Q: What does DFT (r2SCAN) give for Ca9W2O9 (P4/nmm)?
A: The maximum atomic magnetic moment μ_max is 0.33 μB and the ferromagnetic stabilization energy relative to the lowest competing magnetic order is 10 meV per magnetic atom.